Simulation summary

strontium thiogallate [Fddd], (011) slab, terminated by S over 3 S by r2SCAN → averaged surface energy E_surf 0.48 J m-2, energy of occupied surface states above the valence band maximum 0.59 eV, tensile surface stress averaged over both faces and all in-plane directions 0.7 N/m
Ni3Cu [C2/m], (001) slab, terminated by Ni over Ni and Ni and, on the other side, terminated by Cu over Ni by r2SCAN → averaged surface energy E_surf 2.27 J m-2, tensile surface stress averaged over both faces and all in-plane directions 1.7 N/m
V2CP MAX phase [P63/mmc], (10-11) surface, ending in V over C and, on the other side, ending in P over V and C by r2SCAN → averaged surface energy E_surf 2.10 J m-2, tensile surface stress averaged over both faces and all in-plane directions 2.6 N/m
Ti3TaN [Pm-3m], (100) surface, ending in TiTa over Ti2N and, on the other side, ending in Ti2N over TiTa by r2SCAN → averaged surface energy E_surf 2.04 J m-2, tensile surface stress averaged over both faces and all in-plane directions 3.4 N/m
ordered La3GeTe1.5Se0.5 [C2/m], (001) slab, terminated by La over Te, La and Ge and, on the other side, terminated by Se over La by r²SCAN+rVV10 → averaged surface energy E_surf 1.05 J m-2, tensile surface stress averaged over both faces and all in-plane directions 0.2 N/m
Nd4PdO7 [P-1], (3-10) surface, ending in O over Nd3O5 (out of Nd6Pd2O10), Nd and O and, on the other side, ending in O over O, Nd3Pd2O5 (out of Nd6Pd2O10), Nd, O and O by r2SCAN → averaged surface energy E_surf 1.19 J m-2, energy of occupied surface states above the valence band maximum 0.17 eV, depth of empty surface states below the conduction band minimum 0.62 eV, tensile surface stress averaged over both faces and all in-plane directions 1.5 N/m
L10 MnGa [P4/mmm], (001) slab, terminated by Ga over Mn and, on the other side, terminated by Mn over Ga by r2SCAN → averaged surface energy E_surf 1.84 J m-2, tensile surface stress averaged over both faces and all in-plane directions 0.0 N/m
Sr3Ag4Sb4 [Immm], (001) slab, terminated by a half layer of Sr over 2 Ag and, on the other side, terminated by a half layer of Sr over SrSb2 by r²SCAN+rVV10 → averaged surface energy E_surf 0.86 J m-2, tensile surface stress averaged over both faces and all in-plane directions 0.1 N/m
Y2Sc3Rh2 [C2/m], (100) surface, ending in Sc over Sc and YRh and, on the other side, ending in Sc over YRh by r2SCAN → averaged surface energy E_surf 1.10 J m-2, tensile surface stress averaged over both faces and all in-plane directions 0.7 N/m
La5Ag4Zn [P4/mmm], (001) surface, ending in La over Ag, La, Ag, La and Ag and, on the other side, ending in Ag over La and Zn by r2SCAN → averaged surface energy E_surf 1.07 J m-2, tensile surface stress averaged over both faces and all in-plane directions 0.8 N/m
MgHf2Rh4Zn [R-3m], (10-11) surface, ending in Mg over Rh and, on the other side, ending in Rh over Hf, Rh and Zn by r2SCAN → averaged surface energy E_surf 2.33 J m-2, tensile surface stress averaged over both faces and all in-plane directions 3.0 N/m
K3Ta2AsS11 [Cc], (110) slab, terminated by 2 S over K and, on the other side, terminated by S over KAsS by r2SCAN → averaged surface energy E_surf 0.26 J m-2, energy of occupied surface states above the valence band maximum 0.22 eV, depth of empty surface states below the conduction band minimum 0.21 eV, tensile surface stress averaged over both faces and all in-plane directions 0.0 N/m
SrPtSb [P-6m2], (0001) slab, terminated by PtSb over Sr and, on the other side, terminated by Sr over PtSb by r²SCAN+rVV10 → averaged surface energy E_surf 1.19 J m-2, tensile surface stress averaged over both faces and all in-plane directions 0.3 N/m
ZrMn4Al8 [I4/mmm], (110) slab, terminated by 2 Mn over 2 Al and, on the other side, terminated by 2 Al over 2 Al and ZrMn2 by r2SCAN → averaged surface energy E_surf 1.81 J m-2, tensile surface stress averaged over both faces and all in-plane directions 1.3 N/m
Zr2Ga3 [Fdd2], (010) slab, terminated by Ga over Zr and, on the other side, terminated by Zr over Ga by r2SCAN → averaged surface energy E_surf 1.91 J m-2, tensile surface stress averaged over both faces and all in-plane directions 1.7 N/m
Zr5AlSn3 [P63/mcm], (10-11) slab, terminated by Sn over Zr and, on the other side, terminated by Zr over Al by r2SCAN → averaged surface energy E_surf 1.76 J m-2, tensile surface stress averaged over both faces and all in-plane directions 1.5 N/m